First-principles data

Calculations on the etch step *YF3 + *O + HF(g) + H2O(g) → *YF3-F + *O-H + H2O(g) (HF splitting its H-F bond over YF3 and O, with H2O as the proton's relay) on fluorinated cubic bixbyite Y₂O₃(111) with F density 9.3 nm⁻² (1.94 nm² slab model) with r2SCAN+rVV10 (remark: the surface has many forms, and lower ones may exist) yield a Y-F distance at the transition state (a bond that the reaction forms) of 2.27 Å, a O-H distance at the transition state (a bond that the reaction forms, shorter of two) of 1.24 Å, a O-H distance at the transition state (a bond that the reaction forms, longer of two) of 1.31 Å, a F-H distance at the transition state (a bond that the reaction breaks) of 1.12 Å, a O-H distance at the transition state (a bond that the reaction breaks) of 1.16 Å and a lower bound on the transition state's imaginary frequency of 777 cm-1.